DFT results

BeZnSn2As4(100) surface in I-4, 14.3 Å film / LDA (remark: doubtful: it includes the strain energy of another functional's geometry) / surface energy σ: 0.97 J/m2
RuFeIrSi in F-43m, (110) surface, 4.2 Å film / r²SCAN / surface energy σ: 2.15 J/m2
In8GaBi2(010) surface in Immm, 8.0 Å film / PBEsol / surface energy σ: 0.42 J/m2
CaRuSn(100) surface in P4/nmm, 9.0 Å film / HSE06 (remark: doubtful: it includes the strain energy of another functional's geometry) / surface energy σ: 1.26 J/m2
Mn3Co3Si2(11-20) surface in R3m, 3.9 Å film / r²SCAN / surface energy σ: 1.78 J/m2
MgSc3Pd2 in P4/mmm, (110) surface, 7.1 Å film / r²SCAN / surface energy σ: 1.24 J/m2
Pb3SSeTe in C2/m, (100) surface, 13.0 Å film / r²SCAN / surface energy σ: 0.27 J/m2
Ca2SnTe3(100) surface in Immm, 8.9 Å film / r²SCAN (remark: doubtful) / surface energy σ: 0.44 J/m2
SnAs in I4mm, (100) surface, 9.9 Å film / r²SCAN / surface energy σ: 0.59 J/m2
Ta4Rh5In(110) surface in P4/mmm, 4.1 Å film / r2SCAN+rVV10+SOC (remark: doubtful: it includes the strain energy of another functional's geometry) / surface energy σ: 2.60 J/m2
Na2HgSnSe4 in I-4, (100) surface, 16.8 Å film / r²SCAN / surface energy σ: 0.23 J/m2
PdAu in Pmma, (100) surface, 7.0 Å film / EAM (force field) / surface energy σ: 1.20 J/m2
ScInAlN3(010) surface in C2/c, 4.7 Å film / PET-OMat-S (machine-learned potential) / surface energy σ: 1.90 J/m2
Sc2Ni2In(100) surface in P4/mbm, 3.5 Å film / PET-MAD-S 1.6 (machine-learned potential) / surface energy σ: 1.61 J/m2
Ti2Nb5Mo(100) surface in I4/mmm, 9.1 Å film / HSE06 (remark: doubtful: it includes the strain energy of another functional's geometry) / surface energy σ: 2.17 J/m2
PtPd4Cu4(110) surface in I4/mmm, 11.4 Å film / PBEsol / surface energy σ: 1.82 J/m2
FrRbMnF6(110) surface in F-43m, 9.4 Å film / PBEsol / surface energy σ: 0.13 J/m2
AgTeF6(110) surface in Fm-3m, 9.1 Å film / PET-MAD-S 1.6 (machine-learned potential) / surface energy σ: 0.20 J/m2
Y3ScAg2(110) surface in P4/mmm, 10.1 Å film / rMS-RPBEl (remark: doubtful: it includes the strain energy of another functional's geometry) / surface energy σ: 0.95 J/m2
Cs2CrF6(110) surface in Fm-3m, 6.3 Å film / BLYP / surface energy σ: 0.15 J/m2
Pt2Pd7(11-20) surface in P-31m, 7.1 Å film / MACE-MPA-0 (machine-learned potential) / surface energy σ: 1.64 J/m2
Sc4CN(010) surface in C2/m, 4.9 Å film / PBEsol / surface energy σ: 2.02 J/m2
RbNaCdO2(001) surface in C2/c, 9.6 Å film / HSE12s (remark: doubtful: it includes the strain energy of another functional's geometry) / surface energy σ: 0.49 J/m2
NaReF6(110) surface in Fm-3m, 8.9 Å film / PBEsol / surface energy σ: 0.14 J/m2
LaPtPdIn in P-6m2, (11-20) surface, 6.9 Å film / PBEsol / surface energy σ: 1.18 J/m2
ZrInSn in Cmcm, (001) surface, 8.3 Å film / MACE-MPA-0 (machine-learned potential) / surface energy σ: 0.98 J/m2
ScGaN2(10-10) surface in R-3m, 5.4 Å film / PET-OMat-S (machine-learned potential) / surface energy σ: 1.25 J/m2
hexagonal YH3O3(0001) surface, 8.7 Å film / r²SCAN / surface energy σ: 0.75 J/m2
Hf3Co2NiSi3(11-20) surface in P3m1, 3.9 Å film / HSE06 (remark: doubtful: it includes the strain energy of another functional's geometry) / surface energy σ: 1.81 J/m2
Rb5Cl4I in C2/m, (100) surface, 13.6 Å film / HSE12s (remark: doubtful: it includes the strain energy of another functional's geometry) / surface energy σ: 0.22 J/m2
MgZnSe2(100) surface in Pmn21, 8.2 Å film / SevenNet-0 (machine-learned potential) / surface energy σ: 0.41 J/m2
Mo3GeSi5(010) surface in Imm2, 4.8 Å film / PET-OMAD-S (machine-learned potential) / surface energy σ: 2.77 J/m2